Computed values

compound  case  method  remark  energy relative to 0.5 perovskite SrTiO3 + 0.5 perovskite LaAlO3 [meV per formula unit]
perovskite-type SrTiO3/LaAlO3 superlattice with (001) interfaces  alternating 2 and 2 cation planes, zero stress  HSE06 on r²SCAN+rVV10 geometries  not checked against measurements  45.4